Simulation summary

Crystal  System  Functional  Remark  O 1s binding energy shift without final-state effects, relative to the O average in the defect-free film [eV]  Change in the atom's initial-state O 1s binding energy on introducing the defect [eV]
amorphous In-Ga-Zn-O (In:Ga:Zn = 2:3:1)  O atom (bonded to 3 Ga; 3.69 Å from the defect) at interstitial H (charge +1; as a hydroxyl; nearest metals Ga at 2.3 Å, Ga at 2.5 Å, Ga at 2.5 Å, Ga at 2.9 Å and Zn at 3.0 Å)  DFT (r2SCAN)  not checked against measurements; a learned potential made the glass; includes a lasting rearrangement of the glass; without the cell's charged background, about 0.2 eV higher per unit of positive charge; with the core hole its sign may differ  0.63  0.70
a-In-Zn-O (cation ratio In:Zn = 2:1)  O atom (bonded to 3 In and 1 Zn; 2.79 Å from the defect) at an O vacancy with one H 2.7 Å away (charge -1; as H on metal; the missing O was bonded to 3 In and 1 Zn; the metals nearest to the vacant site are In at 1.5 Å, In at 2.1 Å, Zn at 2.2 Å, In at 2.4 Å and In at 3.7 Å)  DFT (r2SCAN)  not checked against measurements; a learned potential made the glass; it may ionize in a larger cell; metals trap two of the electrons, and in HSE06 such forms are almost never as stable as charge +1; without the cell's charged background, about 0.2 eV higher per unit of positive charge; with the core hole its sign may differ  -0.29  -0.13